DFT results

HSE06 predicts that Ti$_{2}$PtLiIn$_{2}$ [No. 187] has a mean density of states in a window of roughly ±0.2 eV centred on E$_{F}$ of 0.563 states/eV per atom, a polycrystalline shear modulus in the Voigt-Reuss-Hill approximation of 37.25 GPa, a polycrystalline Young's modulus (Hill) of 101.0 GPa, an elastic constant C$_{11}$ of 189.2 GPa, an elastic constant C$_{12}$ of 117.0 GPa and an elastic constant C$_{13}$ of 60.22 GPa.
r2SCAN gives Li$_{2}$SrBr$_{4}$ [No. 12] an orientationally averaged electronic relative permittivity ε$_{r}$,∞ of 2.706 and a directionally averaged long-wavelength refractive index of 1.645.
PBEsol predicts that AgAlS2 [R-3m] (-3.6% uniaxial strain along [1-100]) has a strain energy of 7.011 meV atom⁻¹ and a uniaxial tensile stress (negative in compression) of -3.141 GPa.
r²SCAN+D3(BJ)-ATM gives CaZnGeSe$_{4}$ [No. 82] an orientationally averaged electronic relative permittivity ε$_{r}$,∞ of 5.488, a directionally averaged long-wavelength refractive index of 2.343 and a linear birefringence (e-ray index minus o-ray index) of -0.095.
r²SCAN+rVV10 predicts that NbWS$_{2}$Te$_{2}$ [No. 156] has a softest optical mode frequency at q = 0 (negative if unstable) of 20.62 cm⁻¹.
PET-OMat-S (machine-learned potential) gives Pt$_{7}$Au [No. 225] a softest optical mode frequency at q = 0 (negative if unstable) of 73.88 cm⁻¹.
r²SCAN+rVV10 predicts that TiFePt$_{2}$ [No. 69] has a mean density of states in a window of roughly ±0.4 eV centred on E$_{F}$ of 0.522 states/eV per atom, an electron spin polarization in an energy window around E$_{F}$ of -29.39 % and a largest local spin magnetic moment μ$_{spin}$ of 3.029 μ_B.
PBEsol predicts that TiNiSi [No. 129] has a bulk resistivity × MFP, basal plane of 23.94 10⁻¹⁶ Ω m², a ρ$_{0λ}$ along c of 19.59 10⁻¹⁶ Ω m², a Hill-averaged Poisson ratio of 0.272, a polycrystalline longitudinal elastic wave velocity v$_{l}$ of 7.293 km s⁻¹, a transverse acoustic velocity v$_{T}$ in polycrystalline form of 4.080 km s⁻¹ and a Debye temperature Θ$_{D}$ from the average sound velocity of 574.4 K.
HSE06 gives Ba$_{4}$Zn$_{2}$Bi$_{3}$P [No. 8] a calculated bandgap of 0.78 eV.
TPSS gives RhAl [P42/mmc] a mean density of states in a window of roughly ±0.2 eV centred on E$_{F}$ of 0.641 states/eV per atom.
r2SCAN predicts that trigonal BaSi$_{2}$ (+1.5% biaxial strain in the (0001) plane) has a ρ$_{ab}$ (phonon-limited, 300 K) of 28.91 micro-ohm cm, an e-ph resistivity at 300 K (I ∥ c) of 56.00 micro-ohm cm, a λ of 0.379 and a conduction-electron mean free path at 300 K of 8.301 nm.
r2SCAN predicts that MnPtNi$_{4}$ [No. 65] has a formation energy per atom of -0.22 eV/atom.
WC predicts that RbCaH$_{2}$F [No. 123] (+1.6% uniaxial strain along [100]) has a calculated direct gap E$_{g}$,dir of 2.886 eV.
r2SCAN predicts that CaZrN$_{2}$ [No. 129] has a mean atomic volume of 16.1 Å³ per atom.
rMGGAC predicts that BaLa2HfO6 [R3] has a calculated direct gap E$_{g}$,dir of 5.045 eV.
r2SCAN gives VO$_{2}$F [No. 74] a mean atomic volume of 12.4 Å³ per atom.